Simulation summary

Crystal	Case	Method	Remark	Result
gaseous SeH	name: selenium monohydride	B2GP-PLYP-D3(BJ)//ωB97X-D3(BJ)	not checked against measurements	first vertical ionization energy 9.73 eV; ionization energy (adiabatic) 9.72 eV; E(neutral) − E(anion) with both at the neutral equilibrium geometry 2.06 eV; vertical detachment energy of the anion 2.06 eV
gaseous TiClI	name: chloroiodotitanium	B2GP-PLYP-D3(BJ)//ωB97X-D3(BJ)	-	first vertical ionization energy 8.18 eV
gaseous SiCl3(NCO)	name: trichloro(isocyanato)silane	CCSD(T)//ωB97X-D3(BJ)	not checked against measurements	first vertical ionization energy 11.72 eV; ionization energy (adiabatic) 11.26 eV; EA_ad 0.61 eV; vertical detachment energy of the anion 2.87 eV
gaseous W(CO)5(OH2)	name: aquapentacarbonyltungsten	PBE0-D3(BJ)//ωB97X-D3(BJ)	not checked against measurements	first vertical ionization energy 7.83 eV; ionization energy (adiabatic) 7.62 eV; E(neutral) − E(anion) with both at the neutral equilibrium geometry 1.11 eV; adiabatic electron affinity (optimised anion fragmented but still loosely held together) 1.65 eV; VDE of the anion (dissociated into weakly bound fragments) 2.77 eV
gaseous Hf(NEtMe)3	name: tris(ethylmethylamido)hafnium	B2GP-PLYP-D3(BJ)//ωB97X-D3(BJ)	not checked against measurements	first vertical ionization energy 5.22 eV; ionization energy (adiabatic, cation rearranged) 4.74 eV
gaseous Si(OH)2(OEt)2	name: diethoxydihydroxysilane	ωB97M-V//ωB97X-D3(BJ)	not checked against measurements	first vertical ionization energy 10.41 eV; ionization energy (adiabatic) 9.51 eV
gaseous AuMe2(PMe3)	name: dimethyl(trimethylphosphine)gold	PBE0-D3(BJ)//ωB97X-D3(BJ)	not checked against measurements	first vertical ionization energy 6.19 eV; ionization energy (adiabatic) 5.77 eV; E(neutral) − E(anion) with both at the neutral equilibrium geometry 0.38 eV; adiabatic electron affinity (optimised anion fragmented but still loosely held together) 1.83 eV; VDE of the anion (dissociated into weakly bound fragments) 3.50 eV
gaseous Ta(CH2Ph)Cl4	name: (benzyl)tetrachlorotantalum	r2SCAN-D4//ωB97X-D3(BJ)	not checked against measurements	first vertical ionization energy 8.62 eV; ionization energy (adiabatic) 7.97 eV; E(neutral) − E(anion) with both at the neutral equilibrium geometry 1.80 eV; EA_ad 2.08 eV; vertical detachment energy of the anion 2.26 eV